Simulation summary

According to DFT-r2SCAN, the point defect Sb_{Rh} in rhodium aluminide in Pm-3m has a Bader charge on Sb of -0.99 e, a local magnetic moment on Sb of 0 μ_B, a V_rel of 13.5 Å^3, a shortest antimony-aluminum distance of 2.72 Å and a shortest antimony-rhodium distance of 2.98 Å.
At the r2SCAN on r2SCAN+rVV10 geometries level, a Sb atom (in C3H9ClSbSeSi; bonded to Cl and Se, and to O of the surface) of the adsorbed product of the step O-SbCl2* + Se(SiMe3)2 → O-SbCl(Se(SiMe3))* + SiMe3Cl (earlier: SbCl3 binds at O-H and loses Cl as HCl) on (101) surface of α-cristobalite SiO2 with a single-silanol density of 4.9 nm⁻² (surface concentration Γ = 0.61 nm⁻²) (remark: the product may have lower forms; less sure, as electrons probably drifted into a level that the hole pulls down) shows a QTAIM charge of Sb in the presence of the core hole, including the hole's charge of 1.75 e and a Bader electrons gained by the adsorbate upon core-hole creation (overestimates the charge transfer) of 0.23.
At the DFT-r2SCAN level, vacancy-mediated migration of Sb in TiRu in Pm-3m (substituting for Ti, as a complex with a vacant Ti site) shows a net Bader charge of the Sb atom in the transition state of 0.41 e, a local magnetic moment on Sb in the transition state of 0 μ_B, a saddle-point relaxation volume of 4.8 Å^3 and a shortest Sb-Ru interatomic distance at the saddle point of 2.42 Å.
According to DFT-r2SCAN, Sb migration by the vacancy mechanism in Al3Sc in Pm-3m (on Al's site, paired with a vacancy of Al) has a Bader charge of Sb in the lowest-energy configuration of -1.51 e, a Sb magnetic moment in the lowest-energy configuration of 0 μ_B, a ground-state relaxation volume of 5.8 Å^3, a shortest Sb-Sc distance in the lowest-energy state of 2.86 Å and a shortest Sb-Al distance in the lowest-energy state of 2.92 Å.
At the DFT-r2SCAN level, the point defect Sb_{Zr} in zirconium boride in P6/mmm shows a Bader charge on Sb of 0.84 e, a local magnetic moment on Sb of 0 μ_B, a V_rel of 4.4 Å^3, a shortest antimony-boron distance of 2.61 Å and a shortest antimony-zirconium distance of 3.15 Å.
According to DFT-r2SCAN, Sb_{i} migration in zirconium disilicide in Cmcm (cell edges c, a, b in order of increasing length) has a net Bader charge of the Sb atom in the transition state of -0.31 e, a local magnetic moment on Sb in the transition state of 0 μ_B, a saddle-point relaxation volume of 27.8 Å^3, a shortest Sb-Zr interatomic distance at the saddle point of 2.71 Å and a shortest Sb-Si interatomic distance at the saddle point of 2.83 Å.
At the DFT-r2SCAN level, aluminium antimonide in F-43m shows a net Bader charge of Sb on the site with 4 Al nearest neighbors of -1.74 e and a net Bader charge of Al on the site with 4 Sb nearest neighbors of 1.74 e.
At the DFT-r2SCAN level, the point defect Sb_{Ti} in titanium disilicide in Fddd shows a Bader charge on Sb of -0.05 e, a local magnetic moment on Sb of 0 μ_B, a V_rel of 13.5 Å^3, a shortest antimony-silicon distance of 2.74 Å and a shortest antimony-titanium distance of 3.17 Å.
At the DFT-r2SCAN level, the point defect Sb_{i} in tungsten hemicarbide in P-31m shows a Bader charge on Sb of 0.18 e, a local magnetic moment on Sb of 0 μ_B, a V_rel of 21.1 Å^3, a shortest antimony-carbon distance of 2.40 Å and a shortest antimony-tungsten distance of 2.58 Å.
At the DFT-r2SCAN level, the point defect Sb_{Si} in trimolybdenum silicide in Pm-3n shows a Bader charge on Sb of -0.57 e, a local magnetic moment on Sb of 0 μ_B, a V_rel of 7.9 Å^3 and a shortest antimony-molybdenum distance of 2.80 Å.